DFT results

We ran transition-state theory on r2SCAN+rVV10 on the reaction HfCp2Me2 → Hf(C5H5)Me2* + C5H5* (HfCp2Me2 = bis(cyclopentadienyl)dimethylhafnium) at a full inhibitor layer of butanethiol (bound by BuSH → C4H9S* + ½ H2; 5.7 per nm²) on bare Ru(0001) (1.57 nm² cell, gas at 10 Pa) (remark: not checked against measurements; a surface atom is drawn up, over an unknown barrier; from a constrained structure, not a true saddle; the final products' energy is unknown; with estimated vibrations) and found that its log10(r_net / s⁻¹) per site at 150 °C, competing reactions neglected is -74.4, its log10(r_net / s⁻¹) per site at 250 °C, competing reactions neglected is -60.9 and its log10(r_net / s⁻¹) per site at 350 °C, competing reactions neglected is -51.6. We ran transition-state theory on rev-vdW-DF2//r2SCAN+rVV10 on the reaction C4H10O3P* → C4H10O2P* + O* at a full inhibitor layer of butylphosphonic acid (bound by BuPO3H2 → PC4H10O3* + ½ H2; 5.9 per nm²) on bare molybdenum(110) (1.54 nm² cell) (remark: r2SCAN+rVV10 missed its lab check on layers' densities and losses; a structure isn't fully relaxed; faster ways of decomposing weren't searched; other bonds change too; the product can fall back, so it assumes a further step that takes 1 s; the products may lie far above their lowest places; with estimated vibrations) and found that its log10(r_net / s⁻¹) per site at 250 °C, competing reactions neglected is -0.5, its log10(r_net / s⁻¹) per site at 350 °C, competing reactions neglected is 0.1 and its log10(r_net / s⁻¹) per site at 450 °C, competing reactions neglected is 0.1. When the reaction HfCp2Cl2 → C10H9Cl2Hf* + H* (by C-H scission; HfCp2Cl2 = dichlorobis(cyclopentadienyl)hafnium) at a full inhibitor layer of butanethiol (bound by BuSH → C4H9S* + ½ H2; 6.1 per nm²), less one molecule per cell, on bare tungsten(110) (1.48 nm² cell, gas at 10 Pa) is calculated with transition-state theory on r2SCAN+rVV10 (remark: not checked against measurements; assumes that the H is carried off; the inhibitors move aside, over an unknown barrier; the reference layer relaxed to a lower form; with estimated vibrations), the log10(r_net / s⁻¹) per site at 150 °C, competing reactions neglected is -23.4, the log10(r_net / s⁻¹) per site at 250 °C, competing reactions neglected is -19.3 and the log10(r_net / s⁻¹) per site at 350 °C, competing reactions neglected is -16.5. When the reaction SiMe3(NMe2) → C5H14NSi* + H* (by C-H scission; SiMe3(NMe2) = (dimethylamino)trimethylsilane) on bare tantalum(110) (1.23 nm² cell, gas at 10 Pa) is calculated with transition-state theory on optB88-vdW//r2SCAN+rVV10 (remark: r2SCAN+rVV10 missed its lab check on sticking probabilities), the log10(r_net / s⁻¹) per site at 150 °C, competing reactions neglected is 3.9, the log10(r_net / s⁻¹) per site at 250 °C, competing reactions neglected is 2.8, the log10(r_net / s⁻¹) per site at 350 °C, competing reactions neglected is 1.9 and the log10(r_net / s⁻¹) per site at 450 °C, competing reactions neglected is 1.3. When the reaction Mo(CO)6 → Mo(CO)5* + CO at a full inhibitor layer of trimethoxy(phenyl)silane (bound by SiPh(OMe)3 + H* → SiC8H11O2* + CH4O; 1.8 per nm²), less one molecule per cell, on amorphous Al2O3 with 7.2 OH per 100 Å² of surface (1.11 nm² cell, gas at 10 Pa) is calculated with transition-state theory on HSE06-D3(BJ)//r2SCAN+rVV10 (remark: not checked against measurements; one patch of a glass that a learned potential made; the slab has a lower form; with estimated vibrations), the log10(r_net / s⁻¹) per site at 150 °C, competing reactions neglected is -5.9, the log10(r_net / s⁻¹) per site at 250 °C, competing reactions neglected is -4.9 and the log10(r_net / s⁻¹) per site at 350 °C, competing reactions neglected is -4.1. We ran transition-state theory on r2SCAN+rVV10 on the reaction [C7H8N]* + MoCl5 → Cl* + [C7H8N]MoCl4* at a full inhibitor layer of p-toluidine (bound by toluidine → C7H8N* + ½ H2; 5.6 per nm²), less one molecule per cell, on clean TiN(100) (1.78 nm² cell, gas at 10 Pa) (remark: not checked against measurements; each molecule is taken to wait as the bound ion; from a constrained structure, not a true saddle; in the adsorbed product the ligand only bridges to the surface; the adsorbed precursor is ionized, so this holds only at about one per cell; the product can fall back, so it assumes a further step that takes 1 s; the top may be a constrained point on the way into the layer; the top of the way in, as none of the reaction's own was located; with estimated vibrations) and found that its log10(r_net / s⁻¹) per site at 250 °C, competing reactions neglected is -7.7, its log10(r_net / s⁻¹) per site at 400 °C, competing reactions neglected is -8.0 and its log10(r_net / s⁻¹) per site at 550 °C, competing reactions neglected is -9.2. We ran transition-state theory on r2SCAN+rVV10 on the reaction C5H14NSi* + H2O → SiMe3(NMe2) + OH* at a full inhibitor layer of (dimethylamino)trimethylsilane (bound by SiMe3(NMe2) → SiC5H14N* + ½ H2; 2.0 per nm²) on bare cobalt(0001) (1.47 nm² cell, gas at 10 Pa) (remark: this method missed its lab check on layers' densities and losses) and found that its log10(r_net / s⁻¹) per site at 150 °C, competing reactions neglected is -1.8, its log10(r_net / s⁻¹) per site at 250 °C, competing reactions neglected is -1.2, its log10(r_net / s⁻¹) per site at 350 °C, competing reactions neglected is -0.7 and its log10(r_net / s⁻¹) per site at 450 °C, competing reactions neglected is -0.3. We ran transition-state theory on HSE06-D3(BJ)//r2SCAN+rVV10 on the reaction O-H* + InMe3 → O-InMe2* + CH4 (InMe3 = trimethylindium) at a full inhibitor layer of butanethiol (bound by BuSH + OH* → C4H9S* + H2O; 3.3 per nm²) on amorphous HfO2 with 6.7 OH per 100 Å² of surface (1.19 nm² cell, gas at 10 Pa) (remark: not checked against measurements; one patch of a glass that a learned potential made; with estimated vibrations) and found that its log10(r_net / s⁻¹) per site at 150 °C, competing reactions neglected is 1.2, its log10(r_net / s⁻¹) per site at 250 °C, competing reactions neglected is 0.6 and its log10(r_net / s⁻¹) per site at 350 °C, competing reactions neglected is 0.2. When the reaction Ru(PhEt)* + H2 → RuH(PhEt·H)* on amorphous Si3N4 with 4.3 NH2 and 4.3 NH per nm², carrying the product of Ru(PhEt)(Et-chd) → Ru(PhEt)* + Et-chd (1.16 nm² cell, gas at 10 Pa) is calculated with transition-state theory on r2SCAN+rVV10 (remark: not checked against measurements; a lower path may exist; a spin crossing wasn't calculated; includes a rearrangement of the surface; its edge-sharing tetrahedra may be unusually reactive; one patch of a glass that a learned potential made; the path runs on past a lower product; the precursor's own reaction is doubtful; the product can fall back, so it assumes a further step that takes 1 s; the reference surface relaxed to a lower form; the slab has a lower form; the surface rearranged as it relaxed), the log10(r_net / s⁻¹) per site at 150 °C, competing reactions neglected is -8.9, the log10(r_net / s⁻¹) per site at 250 °C, competing reactions neglected is -7.0, the log10(r_net / s⁻¹) per site at 350 °C, competing reactions neglected is -5.9 and the log10(r_net / s⁻¹) per site at 450 °C, competing reactions neglected is -5.2. We ran transition-state theory on r2SCAN+rVV10 on the reaction HfCl4 → HfCl3* + Cl* at a full inhibitor layer of butanethiol (bound by BuSH → C4H9S* + ½ H2; 6.5 per nm²), less one molecule per cell, on clean NiAl(110) (0.92 nm² cell, gas at 10 Pa) (remark: not checked against measurements; the product can fall back, so it assumes a further step that takes 1 s; the reference layer relaxed to a lower form; with estimated vibrations) and found that its log10(r_net / s⁻¹) per site at 150 °C, competing reactions neglected is -13.0, its log10(r_net / s⁻¹) per site at 250 °C, competing reactions neglected is -10.7 and its log10(r_net / s⁻¹) per site at 350 °C, competing reactions neglected is -10.4. We ran transition-state theory on optB88-vdW//r2SCAN+rVV10 on the reaction N-H* + MoOCl4 → N-MoCl4(OH)* on (101)-oriented α-cristobalite SiO2 capped with 4.9 NH2 per nm² of surface (1.63 nm² cell, gas at 10 Pa) (remark: r2SCAN+rVV10 missed its lab check on sticking probabilities; includes a surface proton's move; other bonds change too; the product can fall back, so it assumes a further step that takes 1 s; the saddle may be that of another motion; the slab has a lower form; the surface is metastable, as it has a lower form; with estimated vibrations) and found that its log10(r_net / s⁻¹) per site at 150 °C, competing reactions neglected is -15.9, its log10(r_net / s⁻¹) per site at 250 °C, competing reactions neglected is -14.9, its log10(r_net / s⁻¹) per site at 350 °C, competing reactions neglected is -14.8 and its log10(r_net / s⁻¹) per site at 450 °C, competing reactions neglected is -14.8. We ran transition-state theory on HSE06-D3(BJ)//r2SCAN+rVV10 on the reaction [C6H6N]* + Ru(EtCp)2 → EtCp* + [C6H6N]Ru(EtCp) (Ru(EtCp)2 = bis(ethylcyclopentadienyl)ruthenium) at a full inhibitor layer of aniline (bound by aniline + OH* → C6H6N* + H2O; 4.9 per nm²) on hydroxylated wurtzite ZnO(0001) (5.6 bridging OH/nm²) (1.44 nm² cell, gas at 10 Pa) (remark: not checked against measurements; a surface atom is drawn up, over an unknown barrier; from a constrained structure, not a true saddle; the final products' energy is unknown; the polar slab has an unscreened field; with estimated vibrations) and found that its log10(r_net / s⁻¹) per site at 150 °C, competing reactions neglected is -65.6, its log10(r_net / s⁻¹) per site at 250 °C, competing reactions neglected is -53.2 and its log10(r_net / s⁻¹) per site at 350 °C, competing reactions neglected is -44.8. We ran transition-state theory on rev-vdW-DF2//r2SCAN+rVV10 on the reaction Ru(PhEt)* + H2 → RuH(PhEt)* + H* (with that H on an atom that held the fragment) on amorphous WO3 with 4.1 OH per nm² (a model of tungsten's native oxide), carrying the product of Ru(PhEt)(Et-chd) → Ru(PhEt)* + Et-chd (1.46 nm² cell, gas at 10 Pa) (remark: not checked against measurements; a lower path may exist; its electronic state is in doubt; one patch of a glass that a learned potential made; the precursor's own reaction is doubtful; the product can fall back, so it assumes a further step that takes 1 s) and found that its log10(r_net / s⁻¹) per site at 150 °C, competing reactions neglected is -9.5, its log10(r_net / s⁻¹) per site at 250 °C, competing reactions neglected is -9.8, its log10(r_net / s⁻¹) per site at 350 °C, competing reactions neglected is -10.0 and its log10(r_net / s⁻¹) per site at 450 °C, competing reactions neglected is -10.1. When the reaction [C2H5O]* + MoO2Cl2 → Cl* + [C2H5O]MoO2Cl at a full inhibitor layer of ethanol (bound by EtOH + OH* → C2H5O* + H2O; 3.4 per nm²) on a-MoO3 surface (4.1 OH nm⁻²) representing the native oxide of molybdenum (1.46 nm² cell, gas at 10 Pa) is calculated with transition-state theory on ωB97M-V//r2SCAN+rVV10 (remark: not checked against measurements; a structure isn't fully relaxed; from a constrained structure, not a true saddle; one patch of a glass that a learned potential made; with estimated vibrations), the log10(r_net / s⁻¹) per site at 250 °C, competing reactions neglected is 2.1, the log10(r_net / s⁻¹) per site at 400 °C, competing reactions neglected is 1.5 and the log10(r_net / s⁻¹) per site at 550 °C, competing reactions neglected is 1.0. We ran transition-state theory on optB88-vdW//r2SCAN+rVV10 on the reaction GeCl4 → GeCl3* + Cl* on (2×1)-reconstructed Si0.5Ge0.5(100) with each dimer atom capped by one H (1.22 nm² cell, gas at 10 Pa) (remark: r2SCAN+rVV10 missed its lab check on sticking probabilities; one random arrangement of the alloy; other bonds change too; with estimated vibrations) and found that its log10(r_net / s⁻¹) per site at 150 °C, competing reactions neglected is -11.4, its log10(r_net / s⁻¹) per site at 250 °C, competing reactions neglected is -9.1, its log10(r_net / s⁻¹) per site at 350 °C, competing reactions neglected is -7.5 and its log10(r_net / s⁻¹) per site at 450 °C, competing reactions neglected is -6.7. When the reaction Si-H* + NiCp2 → Si-Ni(C5H5)* + CpH (NiCp2 = bis(cyclopentadienyl)nickel) on Si(100)-(2×1), with one H on each dimer atom (1.18 nm² cell, gas at 10 Pa) is calculated with transition-state theory on HSE06-D3(BJ)//r2SCAN+rVV10 (remark: r2SCAN+rVV10 missed its lab check on sticking probabilities; a spin crossing wasn't calculated; its electronic state is in doubt), the log10(r_net / s⁻¹) per site at 150 °C, competing reactions neglected is -9.0, the log10(r_net / s⁻¹) per site at 250 °C, competing reactions neglected is -7.4, the log10(r_net / s⁻¹) per site at 350 °C, competing reactions neglected is -6.3 and the log10(r_net / s⁻¹) per site at 450 °C, competing reactions neglected is -5.5.